Calculated properties

CaMn2Bi2 (space group P21/m) by DFT (PBEsol) (remark: not the ground state) → shortest interatomic distance 2.687 Å
La1 Ru1 (space group P6_3/mmc), neutral C interstitial, 32-atom cell by r²SCAN+rVV10 (remark: doubtful) → density of states within about 0.4 eV of the Fermi energy 0.579 states/eV per atom
Cs3 Rb1 S2 (space group P-4m2), Se dopant on a S site, 1 in 16 by DFT (PBEsol) → energy of substitution -0.03 eV
tripotassium orthovanadate (K3VO4) (space group I-42m), (1 0 0) facet, 11.1 Å film by r²SCAN+rVV10 → IP 4.75 eV
Cl6 Cs2 Mn1 Tl1 (1 1 0) surface (space group Fm-3m), 7.5 Å film by DFT (PBEsol) → mean nearest-neighbor separation 2.637 Å, slab thickness between the outermost nuclei 6.394 Å, shortest interatomic distance 2.258 Å
Cu2 S5 Sr2 U1 (space group C2/m), neutral Sr vacancy, 30-atom cell by HSE06 hybrid DFT → calculated largest energy gap near the Fermi level 0.527 eV, calculated E_LUMO − E_HOMO 0.527 eV, net spin magnetization integrated over the cell 4 Bohr magnetons, maximum local spin moment 1.704 Bohr magnetons
Ge1 Pd5 Ru1 Si2 (space group Amm2), neutral Ge antisite on the Pd site (site 3 of 3), 36-atom cell, from the pure elements by r2SCAN meta-GGA → energy of formation 0.63 eV
Mo1 Se3 Ta1 Te1 (space group Cm) by rVV10 → ΔH_f -0.55 eV atom⁻¹